First-principles data

## Au2Pd6Hf in No. 12
r²SCAN results
unscreened plasma frequency: 3.98 eV
RMS Fermi velocity: 5.36 ×10⁵ m/s
product of electrical resistivity ρ and carrier mean free path λ: 18.0 ×10⁻¹⁶ Ω m²
smallest principal plasma frequency: 3.15 eV
maximum Drude plasma frequency: 4.91 eV
ρλ product along the best axis: 12.7 ×10⁻¹⁶ Ω m²

## CoWV6 in No. 200
r²SCAN results
unscreened plasma frequency: 3.65 eV
RMS Fermi velocity: 2.51 ×10⁵ m/s
product of electrical resistivity ρ and carrier mean free path λ: 9.90 ×10⁻¹⁶ Ω m²

## cementite (Fe3C)
r²SCAN results
unscreened plasma frequency: 3.38 eV
RMS Fermi velocity: 2.72 ×10⁵ m/s
product of electrical resistivity ρ and carrier mean free path λ: 14.5 ×10⁻¹⁶ Ω m²
smallest principal plasma frequency: 3.32 eV
maximum Drude plasma frequency: 3.46 eV
ρλ product along the best axis: 12.8 ×10⁻¹⁶ Ω m²

## Zr2BaF11 in No. 72
r²SCAN results
unscreened plasma frequency: 0.52 eV
RMS Fermi velocity: 0.46 ×10⁵ m/s
product of electrical resistivity ρ and carrier mean free path λ: 93.4 ×10⁻¹⁶ Ω m²
smallest principal plasma frequency: 0.21 eV
maximum Drude plasma frequency: 0.77 eV
ρλ product along the best axis: 47.9 ×10⁻¹⁶ Ω m²

## LaNiRhGa2 in P4/nmm
r²SCAN results
unscreened plasma frequency: 3.67 eV
RMS Fermi velocity: 4.38 ×10⁵ m/s
product of electrical resistivity ρ and carrier mean free path λ: 17.1 ×10⁻¹⁶ Ω m²
smallest principal plasma frequency: 2.84 eV
maximum Drude plasma frequency: 4.01 eV
ρλ product along the best axis: 14.3 ×10⁻¹⁶ Ω m²

## HfZrTa2Sn2 in I4mm
r²SCAN results
unscreened plasma frequency: 3.75 eV
RMS Fermi velocity: 5.12 ×10⁵ m/s
product of electrical resistivity ρ and carrier mean free path λ: 18.6 ×10⁻¹⁶ Ω m²
smallest principal plasma frequency: 3.53 eV
maximum Drude plasma frequency: 3.85 eV
ρλ product along the best axis: 18.3 ×10⁻¹⁶ Ω m²

## Sc3CSb in No. 221
r²SCAN results
unscreened plasma frequency: 4.12 eV
RMS Fermi velocity: 4.53 ×10⁵ m/s
product of electrical resistivity ρ and carrier mean free path λ: 13.5 ×10⁻¹⁶ Ω m²

## ScMg5Pd2 in Immm
r²SCAN results
unscreened plasma frequency: 4.99 eV
RMS Fermi velocity: 6.07 ×10⁵ m/s
product of electrical resistivity ρ and carrier mean free path λ: 12.8 ×10⁻¹⁶ Ω m²
smallest principal plasma frequency: 4.96 eV
maximum Drude plasma frequency: 5.03 eV
ρλ product along the best axis: 12.8 ×10⁻¹⁶ Ω m²